Calculated properties

the homogeneous gas-phase protolytic reaction between TiCl4 and CH3SH producing Ti(CH3S)Cl3 and HCl was studied in CCSD(T)//ωB97X-D3(BJ) (remark: the same calculation in ωB97M-V missed its lab check on transition metals' reaction enthalpies), where its enthalpy change of the reaction at 298 K equals 39.2 kJ mol⁻¹.

An O atom (bonded to 1 In and 2 Ga; 3.55 Å from the defect) at interstitial H (charge +1; as a hydroxyl; nearest metals Ga at 2.4 Å, Ga at 2.5 Å, Ga at 2.9 Å, Ga at 2.9 Å and In at 3.4 Å) in amorphous In-Ga-Zn oxide (In:Ga:Zn = 2:3:1) was studied in DFT (r2SCAN) (remark: such values missed their lab check; a learned potential made the glass), where its NQCC C_Q for ¹⁷O equals 4.35 MHz and its electric field gradient asymmetry parameter equals 0.75.

Within r2SCAN with semicore states, an O atom (bonded to 2 In, 1 Ga and 1 Zn at 2.07 to 2.16 Å) in amorphous In-Ga-Zn oxide (In:Ga:Zn = 3:2:1) (defect-free, quenched sample 3) (remark: such values missed their lab check; a learned potential made the glass) is found to have a NQCC C_Q for ¹⁷O of 2.59 MHz.

A C atom (bonded to 3 H and As; one of 3 alike) of intact adsorbed AsMe3 on pristine Cu(111) (at a coverage of 1.14/nm²) was studied in r2SCAN ΔSCF on r2SCAN+rVV10 geometries (remark: not checked against measurements), where its initial-state part of the C 1s shift (relative to C bonded to 3 H and As in gaseous AsMe3, after adding the adsorbate-free surface's work function) equals 1.56 eV.

Within HSE06 on r2SCAN geometries, an O atom (bonded to 1 In and 3 Zn; 3.69 Å from the defect) at an O vacancy (charge +2; the missing O was bonded to 2 In, 1 Ga and 1 Zn; nearest metals In at 2.3 Å, In at 2.5 Å, Ga at 2.5 Å, Zn at 2.5 Å and In at 3.3 Å) in In-Ga-Zn oxide (amorphous, 1:2:1 metal atomic ratio) (remark: such values missed their lab check; a learned potential made the glass) is found to have a NQCC C_Q for ¹⁷O of -2.29 MHz.

a shorted capacitor of tetragonal (P4mm) PbZr0.5Ti0.5O3 (001) between Ir-ended IrAl(001) electrodes (17 cation planes thick, ending in PbO, ordered alloy, CsCl-type IrAl strained to fit the film, abrupt single-domain model, planes counted from the interface that the polarization points away from) was studied in r2SCAN+rVV10 (remark: not checked against measurements; the electrode is strained by up to 5.7%), where its out-of-plane polar offset Δz(cation–anion) at cation plane 13 equals 0.49 Å, its out-of-plane polar offset Δz(cation–anion) at cation plane 14 equals 0.37 Å, its out-of-plane polar offset Δz(cation–anion) at cation plane 15 equals 0.48 Å, its out-of-plane polar offset Δz(cation–anion) at cation plane 16 equals 0.39 Å and its out-of-plane polar offset Δz(cation–anion) at cation plane 17 equals 0.33 Å.

Within hybrid DFT (HSE06), the F–Cl complex (F(O)–Cl(O)) in monoclinic zirconia (charge +1, spin 1/2, on the O site with 3 Zr at a mean 2.09 Å and the O site with 3 Zr at a mean 2.09 Å, about C1 symmetry, nucleus: Zr with 7 O at 2.05 to 2.28 Å, 3.18 Å from the atom with the most spin) is found to have an integrated spin magnetization in the atom's Voronoi volume of 0.108 electrons, a PAW-sphere s spin population of the atom of 0.007 electrons, a d-projected spin magnetization within the atom's PAW sphere of 0.074 electrons and a f component of the site's PAW-sphere spin magnetisation of 0.001 electrons.

Within LAK on r2SCAN geometries, an O atom (neighbours Ga at 1.89 Å (which has 4 O), In at 2.14 Å (5 O), In at 2.15 Å (5 O); 2.33 Å from the defect) at an O vacancy with one H 3.7 Å away (charge -1; as H on metal; the missing O was bonded to 1 In, 1 Ga and 1 Zn; the metals nearest to the vacant site are In at 2.2 Å, In at 2.6 Å, Ga at 3.3 Å, Zn at 3.6 Å and Ga at 3.8 Å) in In-Ga-Zn oxide (amorphous, 2:1:1 metal atomic ratio) (remark: such values missed their lab check; a learned potential made the glass; it may ionize in a larger cell; metals trap two of the electrons, and in HSE06 such forms are almost never as stable as charge +1; includes a lasting rearrangement of the glass) is found to have a NQCC C_Q for ¹⁷O of 5.60 MHz and an electric field gradient asymmetry parameter of 0.49.

Within optB88-vdW on rev-vdW-DF2 geometries, an ordered monolayer of the phosphonic acid C11H25O4P (R-PO(OH)2 → RPO3H* + ½ H2, R = 11-hydroxyundecyl) on bare (110) surface of RuAl (remark: this kind of calculation missed its lab check; r2SCAN+rVV10's magnetism here may be an artefact) is found to have a packing density with the lower energy per molecule (3.19 vs. 3.99) of 3.19 molecules/nm².

the second transition state in the aqueous cleavage of the Si-O bond of Si(NH2)3-OSiH3 (a cluster model of silicon oxynitride) by HO2⁻ (keeping its O-O bond) (3 further explicit waters, etchant at 1 mol/L, associative path; at this point: H transfer) was studied in B3LYP-D4/C-PCM, where its Si–O distance to the leaving group equals 1.815 Å and its imaginary frequency magnitude equals 939 cm⁻¹.

An O atom (of a hydroxyl; neighbours Ga at 2.00 Å (which has 5 O), In at 2.38 Å (6 O); H at 0.966 Å; 0.97 Å from the defect) at interstitial H (charge -1; as a hydroxyl; nearest metals Ga at 2.4 Å, Ga at 2.7 Å, Ga at 2.7 Å, In at 2.7 Å and In at 2.8 Å) in In-Ga-Zn oxide (amorphous, 1:3:2 metal atomic ratio) was studied in DFT (r2SCAN) (remark: not checked against measurements; a learned potential made the glass; metals trap two of the electrons, and in HSE06 such forms are almost never as stable as charge +1; without the cell's charged background, about 0.2 eV higher per unit of positive charge; with the core hole its sign may differ), where its O 1s binding energy shift without final-state effects, relative to the O average in the defect-free film equals -0.02 eV and its O 1s BE shift (initial state only, same atom, defective minus pristine) equals 0.03 eV.

Within binary-encounter-Bethe (BEB) theory on G0W0 levels//ωB97X-D3(BJ), gaseous YCp2 (name: bis(cyclopentadienyl)yttrium) (remark: not checked against measurements) is found to have a total ionisation cross section σ_ion for 8 eV electrons of 1.75 Å², a total ionisation cross section σ_ion for 10 eV electrons of 3.40 Å², a total ionisation cross section σ_ion for 12 eV electrons of 5.41 Å², a total ionisation cross section σ_ion for 15 eV electrons of 8.93 Å², a total ionisation cross section σ_ion for 20 eV electrons of 15.0 Å² and a total ionisation cross section σ_ion for 30 eV electrons of 23.2 Å².